DFT results

## Hf0.5Zr0.5O2 (polar orthorhombic Pca2₁) doped with La on 6.25% of the cation sublattice and charge-balanced by vacancies on 1.56% of O sites, clamped to the polar phase's (111) plane at +2% biaxial strain, in its own lowest orientation, one quasi-random Hf15Zr15La2O63 cell
PBEsol results
remark: not checked against measurements
smallest pseudocubic lattice constant: 5.104 angstrom
median of the three pseudocubic lattice parameters: 5.133 angstrom
maximum pseudocubic lattice parameter: 5.312 angstrom